Calculated properties

clean (100) face of TiN versus amorphous Si3N4 carrying 4.3 NH2 and 4.3 NH groups per square nanometer, initial uptake of tricarbonyl(trimethylenemethane)ruthenium after the inhibitor butyltrihydroxysilane (100 Pa; a full layer wherever it stays), at 10 Pa precursor by transition-state theory on rev-vdW-DF2//r²SCAN+rVV10 (no better than guessing on published processes) (remark: this method missed its lab check on sticking probabilities; first steps on ideal surfaces, not a film's selectivity; one patch of a glass that a learned potential made; the slab has a lower form; this approach missed its lab check on selectivity; uptake on Si3N4 is rough; uptake on TiN(100) may be too low) -> decimal log of the ratio of uptake rates on TiN(100) and on Si3N4 at 150 °C -77.9, decimal log of the ratio of uptake rates on TiN(100) and on Si3N4 at 250 °C -63.4, decimal log of the ratio of uptake rates on TiN(100) and on Si3N4 at 350 °C -53.6